Simulation summary

r2SCAN+rVV10 gives a free-standing (001) film of 6 cation layers cut from tetragonal (P42/nmc) Hf0.5Zr0.5O2 (indexed on a 3.6 × 3.6 × 5.2 Å cell, Hf and Zr in alternate planes, with 1 HF taken up on each face per 26 Å² cell) (remark: not checked against measurements; the film left that phase as it relaxed, and what it became depends on the search; sensitive to the arrangement of H) a ⟨M–F⟩ bond length of 2-coordinated F at the lower-vacuum-level termination of 2.13 Å, an average Bader charge of 2-fold cation-coordinated fluorine at the lower-vacuum-level surface of -0.76 e, a ⟨M–O⟩ bond length of 2-coordinated O at the lower-vacuum-level termination of 1.99 Å, an average Bader charge of 2-fold cation-coordinated oxygen at the lower-vacuum-level surface of -1.26 e, a ⟨M–O⟩ bond length of 3-coordinated O at the lower-vacuum-level termination of 2.09 Å and an average Bader charge of 3-fold cation-coordinated oxygen at the lower-vacuum-level surface of -1.31 e.
PBEsol ΔSCF on r2SCAN geometries predicts that Cl on O's site next to La on Zr's site in monoclinic ZrO2 in P21/c (charge +2, on the O site with 3 Zr at 2.05 to 2.16 Å, atom: Zr with 6 O at 2.01 to 2.22 Å and 1 Cl at 2.51 Å, 2.4 Å from the defect) (remark: such values missed their lab check, which had only other elements) has a Zr 3d XPS chemical shift relative to the defect-free host of 0.53 eV.
r2SCAN+rVV10 gives the band of the antisymmetric C-H stretch of CH3 bonded to Sn (4 modes per cell) at the reacting site after the step O-SnMe3* + H2O → O-SnMe2(OH)* + CH4 (earlier: SnMe4 binds at O-H and loses Me as CH4) on a-InGaZnO4 surface at a coverage of 6.9 OH/nm² (1.2 nm² surface cell) (remark: such values missed their lab check in r2SCAN+rVV10; one small patch, and a learned potential made the glass; the product may have lower forms) a lower end of the band's harmonic frequency range of 3131 1/cm and a harmonic wavenumber of the highest mode in the band of 3148 1/cm.
collision-limit rate theory on r2SCAN-D4//ωB97X-D3(BJ) gives the exchange reaction TiH2Cl2(g) + SiH4(g) → TiH3Cl(g) + SiH3Cl(g) (remark: not checked against measurements; no saddle was found, and the real rate may be far lower; the pair may lose H2 instead; one step's saddle wasn't found in DFT) an upper bound on log10 k_HPL at 100 °C (k in cm³/molecule/s) of -27.3, an upper bound on log10 k_HPL at 200 °C (k in cm³/molecule/s) of -23.3, an upper bound on log10 k_HPL at 300 °C (k in cm³/molecule/s) of -20.8 and an upper bound on log10 k_HPL at 400 °C (k in cm³/molecule/s) of -18.9.